Computed values

At the DFT (r2SCAN) level, a Ga atom (bonded to 4 O; to 5 O without the defect; 2.35 Å from the defect) at an O vacancy (charge 0; the missing O was bonded to 3 Ga; nearest metals Ga at 1.5 Å, Ga at 1.5 Å, Ga at 2.4 Å, Ga at 2.9 Å and Ga at 3.3 Å) in amorphous GaZnO_x (Ga/Zn = 5/1) (remark: such values missed their lab check; a learned potential made the glass) shows a ⁷¹Ga C_Q of 26.4 MHz and an electric-field-gradient (EFG) asymmetry η of 0.72. According to HSE06 on r²SCAN geometries, a Ga atom (bonded to 4 O; 2.66 Å from the defect) at an O vacancy holding one H (charge +1; as H on metal; the missing O was bonded to 3 Ga; nearest metals Ga at 1.9 Å, Ga at 2.2 Å, Ga at 2.6 Å, Ga at 2.7 Å and Ga at 2.9 Å) in amorphous Ga2O3 (remark: such values missed their lab check; a learned potential made the glass) has a ⁷¹Ga C_Q of 10.0 MHz.